Calculated properties

GeTeU (I4/mmm, tetragonal) by DFT-LDA (remark: doubtful: it includes the strain energy of another functional's geometry) → ΔEf -0.41 eV per atom